Task: estimate the r²SCAN result for Zn4AgCa5 [P4/mmm].
Answer: Drude plasma frequency 5.64 eV, Fermi velocity v_F (rms) 6.89 ×10⁵ m/s, figure of merit ρ_0λ 11.6 ×10⁻¹⁶ Ω m², ħω_p,min 5.42 eV, highest plasma frequency ω_p in any direction 5.75 eV and resistivity scaling figure of merit ρλ for the best axis 11.0 ×10⁻¹⁶ Ω m²